Simulation summary

compound & system & method & remark & result \\
\hline
EtSH adsorbed on β-Si3N4(0001) with 6.0 Cl and 6.0 NH per nm² & coverage 0.67 per nm², intact & r²SCAN+rVV10 & - & adsorption-induced deformation energy of the surface 0.00 eV; adsorbate deformation energy 0.00 eV; adsorbate-surface interaction energy relative to the deformed fragments -0.28 eV; dispersion component of the adsorption energy from the nonlocal correlation functional -0.18 eV \\
amorphous Zn$_{2}$SiO$_{4}$ network & reaction Si-O + H2 → Si-H + H-O of one molecule with one Si-O bond, mean over 3 typical bonds & r²SCAN+rVV10 & this method missed its lab check on reaction energies; a learned potential made the glass; the search is unsure in glasses with a metal; reducing the cations instead may be far more favourable; many such bonds gave no path; at some sites the attacked bond doesn't fully break & E(product) − E(empty glass) − E(free molecule) 1.14 eV \\